According to LDA, VZnBr₄ (C2/m) (at the lattice parameters of VCdBr₄) has a net magnetic moment μ of 0.50 μ_B/atom. According to r2SCAN, BaLuTe2 (R-3m) (on the lattice of BaLaTe2) has an average nearest-neighbor distance of 3.280 Å and an average distance from the Lu site to its 6 nearest neighbors of 3.176 Å. At the EAM (force field) level, FePt₂Ni (P4/mmm) (under biaxial strain of +1% in the (001) plane, other dimensions fixed) shows a total energy per atom referenced to zero strain of 3.584 meV atom⁻¹ and a mean in-plane stress σ∥ (positive = tensile) of 4.436 GPa. At the PET-OMAD-S (machine-learned potential) level, PdAu₂In (Fm3̄m) (remark: without LO-TO splitting) shows a highest Γ-point phonon frequency of 150 1/cm. According to HSE06, Sr2SiO4 (P21/m) has a formation energy per atom of -3.06 eV atom⁻¹. In the lab, Sr2SiO4 (Pnma) shows a formation enthalpy of -3.3617 eV/atom (298 K). According to LAK, Pt₂PdGa (P4/mmm) has a mean density of states in a window of roughly ±0.2 eV centred on EF of 0.466 states/eV per atom and a mean Fermi velocity ⟨vF⟩ of 6.862 10⁵ m/s. According to HSE06, Rb₂SrOsO₆ (Fm3̄m) (at the lattice parameters of K₂SrOsO₆) has a calculated Eg (direct) of 2.142 eV. At the RS-DDH level, NaSrSCl (R3m) shows a calculated Eg (direct) of 5.245 eV. At the PBEsol level, LaNiCu₂ (R3m) (remark: without LO-TO splitting) shows a highest Γ-point phonon frequency of 252 1/cm. According to HSEsol, Ta₂PtPd (Cmmm) has a transverse acoustic velocity vT in polycrystalline form of 2.567 km/s and a Debye temperature derived from elastic moduli of 341.5 K. At the r²SCAN+rVV10 level, ordered TiS₀.₅SeTe₀.₅ (P3m1) (remark: without LO-TO splitting) shows a highest Γ-point phonon frequency of 347 1/cm. At the HSE06 level, ScHf₄Ti (Amm2) ((100) plane strained biaxially by +2.4%) shows a mean density of states in a window of roughly ±0.2 eV centred on EF of 0.514 states/eV per atom, a total energy per atom referenced to zero strain of 16.05 meV atom⁻¹ and a mean in-plane stress σ∥ (positive = tensile) of 4.637 GPa. According to r2SCAN, rhombohedral LaGaO₃ (under biaxial strain of +3.6% in the (0001) plane, other dimensions fixed) has a softest optical mode frequency at q = 0 (negative if unstable) of 58.30 1/cm, a mean clamped-ion dielectric constant of 4.739, a mean long-wavelength refractive index of 2.177 and a birefringence (ne − no) of -0.071. According to r2SCAN, Mg₂Be₃STe₄ (R3m) has a calculated bandgap energy of 1.79 eV. At the PBEsol level, Cd2AgSn (F-43m) shows a softest optical mode frequency at q = 0 (negative if unstable) of 57.26 1/cm. According to RS-DDH+SOC, InB₄PSb₃As (P1) has a calculated bandgap energy of 0.98 eV. At the r2SCAN level, AlAsO₄ (Cmcm) (at the lattice parameters of AlPO₄) shows an average nearest-neighbor distance of 1.690 Å and an average distance from the As site to its 4 nearest neighbors of 1.672 Å. According to PBEsol, NaBiW2O8 (I-4) has a formation energy per atom of -2.04 eV atom⁻¹. According to optB88-vdW, La₂S₃ (R3̄c) has a calculated bandgap energy of 2.61 eV. When La2S3 (phase not stated) is measured, the band gap is 3.0 eV. At the HSE06 level, BaMgB₂O₅ (C2) shows a formation energy per atom of -2.80 eV atom⁻¹. At the PBEsol level, ZrCu₅ (P6/mmm) shows an atomic volume of 13.4 Å3/atom. At the LDA level, ordered Cd₀.₂Zn₀.₈Se₀.₈Te₀.₂ (R3m) (pressurized to 1.5 GPa) shows an atomic volume of 23.4 Å3/atom. At the PBEsol level, TiTa₅ (P2/m) shows a lattice constant a of 4.612 Å, a unit-cell edge length b of 3.273 Å, a lattice parameter c of 7.309 Å, a D_calc of 15.10 g/cm³, an average nearest-neighbor distance of 2.818 Å and an average bond length from Ti to its 8 closest atoms of 2.836 Å. According to r2SCAN, CaMgS₂ (R3̄m) has a lattice constant a of 3.854 Å, a lattice parameter c of 18.88 Å, a D_calc of 2.635 g/cm³, an average nearest-neighbor distance of 2.688 Å and a minimum distance from Mg to any other atom of 2.649 Å. According to PBEsol, Sr₄NBiO (I4mm) has an atomic volume of 26.5 Å3/atom. At the PBEsol level, CoPt₈ (I4/mmm) shows a softest optical mode frequency at q = 0 (negative if unstable) of 92.61 1/cm. At the r2SCAN level, Fe₂Co (P3̄m1) ((0001) plane strained biaxially by +1.5%) shows a softest optical mode frequency at q = 0 (negative if unstable) of 204.9 1/cm. At the HSE06 level, Ti₂AuC (R3̄m) shows a calculated bandgap energy of 0.00 eV. According to PET-OMat-S (machine-learned potential), CGeSi3 (R3m) has a bulk modulus B of 98 GPa. At the optPBE-vdW level, NbVAu₂ (P4/mmm) ((110) plane strained biaxially by +1.5%) shows a mean density of states in a window of roughly ±0.2 eV centred on EF of 1.201 states/eV per atom and a mean Fermi velocity ⟨vF⟩ of 3.219 10⁵ m/s. According to LDA, CsSnFBr2 (P21/m) has a directional harmonic mean hole mass ⟨1/mh*⟩⁻¹ of 0.724 m_0. According to LDA, Ca₃GeN₃ (R3̄) has a calculated bandgap energy of 0.63 eV.